PBEsol run on calcium titanium iridium germanide CaTiIr2Ge (space group #119), neutral vacant Ir site (Va(Ir)), 25-site supercell, all Δμ = 0 relative to the elemental phases finished: defect formation energy = 2.22 eV
PET-OMAD-S (machine-learned potential) run on Al6P3AsSb2 (space group #6), neutral As-on-Sb antisite defect (As(Sb)) (site 1 of 2), 24-site supercell, all Δμ = 0 relative to the elemental phases finished: defect formation energy = -0.67 eV
PET-OMat-S+D3(BJ) (machine-learned potential) run on potassium arsenide K2As3 (space group #69), neutral vacant As site (Va(As)) (site 1 of 2), potassium-rich, 30 atoms/cell finished: defect formation energy = -0.21 eV
PBEsol run on hafnium titanium nitride HfTi2N3 (space group #2), neutral Hf-on-Ti antisite defect (Hf(Ti)) (site 2 of 2), 24-site supercell, all Δμ = 0 relative to the elemental phases finished: defect formation energy = 0.25 eV
PET-OMat-S (machine-learned potential) run on ordered In0.625Al0.375As (space group #8), neutral vacant As site (Va(As)) (site 7 of 8), 32-site supercell, all Δμ = 0 relative to the elemental phases finished: defect formation energy = 2.35 eV
PET-MAD-S 1.6 (machine-learned potential) run on ordered Hg0.5Zn0.5Te (space group #1), neutral vacant Te site (Va(Te)) (site 6 of 6), 24-site supercell, all Δμ = 0 relative to the elemental phases finished: defect formation energy = 1.57 eV
r²SCAN+D3(BJ) run on indium gallium aluminum arsenide In3Ga4AlAs8 (space group #38), neutral interstitial H atom (H(i)), 32-site supercell, all Δμ = 0 relative to the elemental phases (remark: doubtful: it includes the strain energy of another functional's geometry) finished: defect formation energy = 1.64 eV
LDA run on RbLaSiC4N8 (space group #82), neutral Rb interstitial (Rb(i)), 30-site supercell, all Δμ = 0 relative to the elemental phases (remark: doubtful: it includes the strain energy of another functional's geometry) finished: defect formation energy = 0.49 eV